DFT results

compound & case & functional & remark & result \\
\hline
amorphous InGaZnO4 (cooled at 3 K/ps) & O atom (bonded to 1 In, 2 Ga and 1 Zn; 3.28 Å from the defect) at interstitial H (charge -1; as H on metal; nearest metals Zn at 1.6 Å, Ga at 2.0 Å, Zn at 2.2 Å, Zn at 2.8 Å and Ga at 2.9 Å) & LAK on r²SCAN geometries & such values missed their lab check; a learned potential made the glass; usually not the lowest form at this charge & ¹⁷O quadrupole coupling C_Q (eQV_zz/h) -3.42 MHz \\
F-43m SiGe host with gallium incorporated at 1.56% of the silicon lattice positions (3.7×10²⁰ cm⁻³) & chemically ordered alloy, periodic neutral impurities, r2SCAN lattice of the undoped host, spin-orbit coupling neglected & TASK on r²SCAN geometries & not checked against measurements & rms hole–impurity matrix element times supercell volume at momentum transfer 0.49 Å⁻¹, 0.26 eV from the band edge 53 eV Å³ \\
α-quartz SiO$_{2}$(0001) slab at a geminal hydroxyl coverage of 9.7 OH/nm² & etch step (*O)2SiF2 + CHF3(g) → (*O)SiF3 + *OCHF2 (CHF3 breaking the Si-O back bond), periodic slab with a lateral area of 1.44 nm² & r²SCAN+rVV10 & - & slab HOMO energy vs. vacuum before the reaction step -8.17 eV; lowest unoccupied orbital energy of the initial slab on the absolute vacuum scale -1.95 eV; change in surface-normal dipole per cell at the TS vs. the pre-reaction surface (outward positive) 0.25 e Å \\
6-atom cobalt cluster supported on monolayer HfS$_{2}$ in the 1T phase & lowest-energy isomer identified, without surface reaction & rev-vdW-DF2 & the same calculation in r2SCAN+rVV10 missed its lab check; a larger cell may hold a lower, longer shape; rests on an intact structure that is metastable against reacting with the surface; the flat form isn't level & binding energy per atom relative to isolated adatoms (positive = bound) -0.16 eV; formation energy per metal atom (reference: bulk metal) 1.34 eV; E$_{bind}$ per atom, free-atom reference (positive = stable) 3.83 eV; energy to split into supported clusters of 4 and 2 atoms -0.49 eV; energy to split into supported clusters of 3 and 3 atoms -1.02 eV \\
gas-phase protolysis Al(N(CH3)2)3 + HCl → Al(N(CH3)2)2Cl + HN(CH3)2 & - & ωB97M-V//ωB97X-D3(BJ) & - & ΔH$_{rxn}$ at 298 K -80.7 kJ/mol; Gibbs free energy change for the reaction at 100 °C and 1 bar -95.8 kJ/mol; Gibbs free energy change for the reaction at 200 °C and 1 bar -99.8 kJ/mol; Gibbs free energy change for the reaction at 300 °C and 1 bar -103.8 kJ/mol; Gibbs free energy change for the reaction at 400 °C and 1 bar -107.6 kJ/mol \\
W-site Cu in free-standing 2H-WSe$_{2}$ single layer & - & HSE06 hybrid DFT & such values missed their lab check & (-/2-) thermodynamic transition level above the valence band edge 2.20 eV; (-/2-) thermodynamic transition level below the conduction band edge -0.13 eV; Fermi-level position of the -1/-2 charge-state transition, with the vacuum level as zero -3.27 eV \\
amorphous indium gallium zinc oxide with an atomic ratio of In:Ga:Zn = 4:2:3 & Zn atom (bonded to 4 O; 2.90 Å from the defect) at interstitial H (charge +1; as a hydroxyl; nearest metals In at 2.6 Å, In at 2.7 Å, Zn at 2.9 Å, In at 3.2 Å and In at 3.3 Å) & r2SCAN meta-GGA & not checked against measurements; a learned potential made the glass; without the cell's charged background, about 0.2 eV higher per unit of positive charge; with the core hole its sign may differ & initial-state ΔBE(Zn 1s) vs. the Zn mean in the defect-free film 0.14 eV; initial-state ΔBE(Zn 1s) vs. the same atom without the defect 0.54 eV \\
baddeleyite-type HfO$_{2}$ & Hg incorporated on the Hf sublattice, total spin moment of 1 μB in the +1 charge state and 0 μB in the 0 charge state & HSE06 hybrid DFT & the host also self-traps holes; such energies were too low in their lab check & vertical PL energy, valence band hole captured by the defect at q = 0 0.19 eV; vertical excitation energy from the VBM to the defect level, initial charge state +1 2.31 eV \\
Si(110) with H termination away from the reaction site & reaction GeH4(g) → GeH3* + H* (dissociative adsorption) at two top atoms that surface each other across a trough (bare Si and bare Si), 1.25 nm² slab cell & HSE06-D3(BJ)//r²SCAN+rVV10 & not checked against measurements & adsorption energy before reaction (negative if bound) -0.25 eV; ΔE$_{rxn}$ from the separated reactants to the product -2.65 eV \\
an N dangling bond (backed by two Si) near the interface of Si3N4 on the polar faces of Al0.25Ga0.75N & 3.3 Å into the amorphous Si3N4 from interface 2, the N face, (000-1), of Al0.25Ga0.75N against Si3N4, total charge 0, reaction: N• + H2 → N-H + H & r2SCAN meta-GGA & one path at one site in one model; the released atom ends up bonded, not free; the reactants have a lower arrangement; not checked against measurements & energy change of the reaction (products minus reactants) -1.34 eV \\
clean Mo(110) surface & surface Mo atom (bonded to 10 Mo, and to Hf of the adsorbate; level with the adsorbate-free surface's top heavy atom) beside the adsorbed product of the step HfCl4 → HfCl3* + Cl*, adsorbate coverage of 0.89 per nm² & RPBE ΔSCF on r²SCAN+rVV10 geometries & its lab check passed, but had no case like this; the product may have lower forms & Mo 3d5/2 core-level binding energy (CLBE, Fermi-level reference, aligned to one measured peak) 227.50 eV; Mo 3d5/2 core-level shift with respect to the substrate line -0.39 eV \\
Ag at the Σ7 (21-30)[0001] symmetric tilt grain boundary in hcp Ru & substituting for Ru, 1.64 solute atoms per nm² & r²SCAN + Landauer transport & this method missed its lab check on pure metals' clean boundaries; may not be converged & ΔRA relative to the clean boundary 0.157 fΩ m²; specific resistance 0.733 fΩ m²; average reflection probability R 51.8 %; Landauer conductance per unit area 0.7068 ×10¹⁵ S/m² \\